Q: What does HSE06 give for F on Te's site in free-standing monolayer 2H-MoTe2 (remark: such values missed their lab check)?
A: The charge-state transition level (0/+1) referenced to the VBM is 0.64 eV, the charge-state transition level (0/+1) under the CBM is 0.93 eV, the absolute (+1/0) transition level (vacuum level = 0) is -4.57 eV, the charge-state transition level (-1/0) referenced to the VBM is 1.43 eV, the charge-state transition level (-1/0) under the CBM is 0.14 eV and the absolute (0/-1) transition level (vacuum level = 0) is -3.79 eV.

Task: estimate the harmonic transition-state theory on RPBE//rev-vdW-DF2 result for the bond scission of adsorbed CH3CCH that gives CH2CCH* and H* on tungsten (110).
Answer: log10(kf/s⁻¹) at 200 °C 5.8, log10(kf/s⁻¹) at 300 °C 7.1, log10(kf/s⁻¹) at 400 °C 7.9, 300 °C reverse rate constant per site at unit coverages, log10(k/s⁻¹) 7.8 and log10 of the reaction probability per incident gas molecule at 300 °C 0.0

Task: estimate the transition-state theory on optB88-vdW//r2SCAN+rVV10 result for the reaction Ru(C6H6)(chd) → Ru(chd)* + C6H6* (Ru(C6H6)(chd) = (benzene)(1,3-cyclohexadiene)ruthenium) at a full inhibitor layer of acetic acid (bound by AcOH → C2H3O2* + ½ H2; 7.6 per nm²) on bare (0001) face of ruthenium (surface cell area 1.57 nm², p = 10 Pa) (remark: not checked against measurements; a structure isn't fully relaxed; a surface atom is drawn up, over an unknown barrier; from a constrained structure, not a true saddle; the final products' energy is unknown; the top may be a constrained point on the way into the layer; with estimated vibrations).
Answer: log₁₀ of the net reaction rate per surface site (s⁻¹) at 150 °C, side reactions ignored -61.9, log₁₀ of the net reaction rate per surface site (s⁻¹) at 250 °C, side reactions ignored -50.3 and log₁₀ of the net reaction rate per surface site (s⁻¹) at 350 °C, side reactions ignored -42.4

Task: estimate the PW6B95-D3(BJ)//ωB97X-D3(BJ) result for the gas-phase reaction MoH2Cp2 + Si(OH)2(OSiH3)2 → MoH(OSi(OH)(OSiH3)2)Cp2 + H2 (second reactant: a molecular model of a geminal silanol; surface modeled: silica) (remark: not checked against measurements).
Answer: enthalpic barrier at 298 K from infinitely separated reactants along the singlet reaction path 141.3 kJ mol⁻¹

Task: estimate the rev-vdW-DF2 result for *Rh(CH2CHCH2) + *O → *Rh(CH2CHCH) + *OH on Rh(111) (remark: this method puts whole depositions too far uphill).
Answer: ΔrE for separately adsorbed species 0.08 eV

Task: estimate the r2SCAN+rVV10//rev-vdW-DF2 result for CH2NH adsorbed on the (10-12) facet of TaSi2 with Si as the terminating layer (remark: the same calculation in rev-vdW-DF2 missed its lab check; the surface itself rearranges).
Answer: adsorption energy E_ads (negative = bound) -2.23 eV and formation energy E_f with respect to gaseous CH4, NH3 and H2 0.45 eV

Task: estimate the LDA result for polar orthorhombic (Pca21) Hf0.5Zr0.5O2 with Mg on 3.12% of the cation sites and compensating vacancies on 1.56% of the O sites ((111) film, εxx = εyy = -1%, single SQS cell (Zr16Hf15MgO63)) (remark: not checked against measurements).
Answer: mean static relative permittivity at constant strain 22.3, clamped out-of-plane dielectric constant of the film (static) 23.1, average high-frequency dielectric constant ε∞ 5.25, static dielectric constant along the long a axis at fixed strain 19.4, static relative permittivity εr along the b axis at constant strain 23.8 and static dielectric tensor component ε33 at fixed strain, with 3 along the polar axis c 23.7

Q: What does HSE06 at r2SCAN's lattice give for the complex formed by a substitutional nitrogen impurity at the oxygen site and a hydrogen interstitial in monoclinic indium gallium zinc oxide (P2/m) (Ga and Zn ordered in rows, charge 0, Cs symmetry, local vibrational mode: the highest of 3, mainly a stretch of N-H)?
A: The harmonic wavenumber is 3561 1/cm.

Q: What does HSE06 give for the complex formed by a substitutional antimony impurity at the silicon site and a silicon vacancy in 4H-carborundum (most stable configuration on the diffusion path) (remark: a rival form or path lies close; the supercell may bias an open shell's anisotropy; not checked against measurements)?
A: The min eig(Pij), elastic dipole tensor, q = +1, EF − E_VBM = 0 (positive for expansion) is -18.5 eV, the intermediate principal value of the elastic dipole tensor (positive = expansive) for charge state +1, Fermi level at the VBM is -1.2 eV and the P1 in the +1 charge state for EF = Ev (elastic dipole principal values ordered P1 ≥ P2 ≥ P3, positive for dilatation of the crystal) is 11.8 eV.

Q: What does r2SCAN + defect scattering theory give for off-center H on Si's site in orthorhombic zirconium disilicide (Cmcm) (Si 4c site with nearest-neighbor Si at 2.39 Å) (remark: not checked against measurements; may not be converged with the cell's size; another form has nearly the same energy)?
A: The isotropic average of the dilute-limit defect resistivity per at.% is 22.6 μΩ cm per at.%, the specific residual resistivity along the a axis (dilute limit) is 17.9 μΩ cm per at.%, the dilute-limit defect resistivity per at.% for current along b is 35.5 μΩ cm per at.% and the dilute-limit defect resistivity per at.% for current along c is 14.6 μΩ cm per at.%.

Task: estimate the r2SCAN+rVV10 result for a slab model of the monoclinic ZrO2 (-111) surface (P21/c, free-standing, 5 cation layers) (adsorbate density 1 H2O/44 Å² on each face) (remark: not checked against measurements; sensitive to the arrangement of H; the k-mesh can miss a band edge).
Answer: mean electron affinity χ of the two faces, referenced to the bulk conduction band minimum 2.34 eV

Task: estimate the r2SCAN-D4//ωB97X-D3(BJ) result for the gas-phase dissociative ionization e⁻ + SiH2Et2 → SiH2Et + C2H5⁺ + 2 e⁻ (remark: not checked against measurements).
Answer: thermodynamic threshold energy at 0 K 11.58 eV

Task: estimate the ωB97M-V//ωB97X-D3(BJ) result for the gas-phase dissociation SnH3(vinyl)⁺ (rearranged) → SnH3 + C2H3⁺ (remark: not checked against measurements).
Answer: dissociation energy at 0 K 3.95 eV

Task: estimate the PBEsol on r2SCAN geometries result for slip by 1/3[1-100] on (0001) in hexagonal aluminium nitride (P6_3mc) (glide set, n = 10×10²⁰ cm⁻³) (remark: not checked against measurements).
Answer: unstable stacking-fault energy, relaxed only along the normal 2164 mJ/m² and GSFE at full slip (normal relaxation only) -27.5 mJ/m²

Q: What does r2SCAN+rVV10 give for zinc-blende-type GaN alloyed with Sr and Sn at cation fractions of 25% and 25%, respectively (cell and ions relaxed to zero stress, single Ga24Sr12Sn12N48 SQS cell)?
A: The effective coordination of Ga atoms is 3.7, the average bond length of Ga is 1.966 Å, the effective coordination of Sn atoms is 3.9, the average bond length of Sn is 2.081 Å, the effective coordination of Sr atoms is 4.0 and the average bond length of Sr is 2.429 Å.

Q: What does transition-state theory on rev-vdW-DF2//r2SCAN+rVV10 give for (1-ethyl-1,4-cyclohexadiene)(ethylbenzene)ruthenium adsorbed on a full inhibitor layer of acetylacetone (enol) (bound by Hacac + NH2* → C5H7O2* + NH3; 3.4 per nm²) on NH2/NH-terminated amorphous Si3N4 (4.3 NH2/nm², 4.3 NH/nm²) (surface cell area 1.16 nm², p = 10 Pa) (remark: not checked against measurements; crowded by its periodic images; one patch of a glass that a learned potential made; the slab has a lower form; with estimated vibrations)?
A: The log10(θ) at adsorption-desorption equilibrium for the intact molecule, 250 °C, reactions ignored is -8.1.